DFT results

Task: estimate the GFN1-xTB (tight binding) result for Ga3AlP3As (Cm, #8) (ε_biax = +3% in the (001) plane, all other strains zero).
Answer: ΔE vs. the undeformed cell 18.27 meV atom⁻¹ and direction-averaged in-plane stress σ_ip (positive for tension) 4.060 GPa

Q: What does rev-vdW-DF2 give for 1T-TiS2 ((0001) plane strained biaxially by +2%)?
A: The ΔE vs. the undeformed cell is 6.295 meV atom⁻¹ and the direction-averaged in-plane stress σ_ip (positive for tension) is 2.925 GPa.

Task: estimate the SevenNet-0 (machine-learned potential) result for Cs2NaFeF6 (Fm-3m, #225) ((001) plane strained biaxially by -1.5%).
Answer: ΔE vs. the undeformed cell 1.320 meV atom⁻¹ and direction-averaged in-plane stress σ_ip (positive for tension) -0.799 GPa

Task: estimate the SevenNet-l3i5 (machine-learned potential) result for RhPtCu6 (P-6m2, #187) ((10-10) plane strained biaxially by -2%).
Answer: ΔE vs. the undeformed cell 6.417 meV atom⁻¹ and direction-averaged in-plane stress σ_ip (positive for tension) -4.077 GPa

Q: What does DFT-PBEsol give for In2Ga2PAs2Sb (Pmm2, #25) (uniaxially strained by +1.6% along [001], zero transverse strain)?
A: The ΔE vs. the undeformed cell is 1.699 meV atom⁻¹ and the σ (uniaxial, tension positive) is 1.381 GPa.

Task: estimate the DFT-PBE result for scheelite LaNbO4 ((001) plane strained biaxially by +0.75%).
Answer: ΔE vs. the undeformed cell 1.003 meV atom⁻¹ and direction-averaged in-plane stress σ_ip (positive for tension) 1.638 GPa

Q: What does DFT-PBEsol give for In2AlGaO6 (Cm, #8) ((001) plane strained biaxially by -0.75%)?
A: The ΔE vs. the undeformed cell is 1.425 meV atom⁻¹ and the direction-averaged in-plane stress σ_ip (positive for tension) is -2.218 GPa.

Task: estimate the DFT-PBE result for MgCdZn2Te4 (Cm) (+2.25% biaxial strain in the (001) plane, other dimensions held) (remark: doubtful).
Answer: ΔE vs. the undeformed cell 8.024 meV atom⁻¹

Task: estimate the PET-MAD-S 1.6 (machine-learned potential) result for a freestanding sheet of InS (in-plane uniaxial ε = +1.6%, ⊥ shortest lattice translation).
Answer: ΔE vs. the undeformed cell 1.472 meV atom⁻¹ and uniaxial membrane stress (negative in compression) 0.890 N/m

Q: What does rigid-ion Morse (force field) give for α-LiAlO2 (R-3m) (-0.75% biaxial strain in the (0001) plane)?
A: The ΔE vs. the undeformed cell is 1.487 meV atom⁻¹ and the direction-averaged in-plane stress σ_ip (positive for tension) is -4.051 GPa.

Q: What does PET-OMat-S (machine-learned potential) give for La2Pd4Ga3Al3 (P6/mmm) (-1% biaxial strain in the (10-10) plane)?
A: The ΔE vs. the undeformed cell is 2.240 meV atom⁻¹ and the direction-averaged in-plane stress σ_ip (positive for tension) is -1.914 GPa.

Q: What does DFT-r2SCAN give for a freestanding sheet of GeTe (+0.5% in-plane biaxial strain)?
A: The ΔE vs. the undeformed cell is 0.291 meV atom⁻¹ and the avg. in-plane σ_2D (tension > 0) is 0.226 N/m.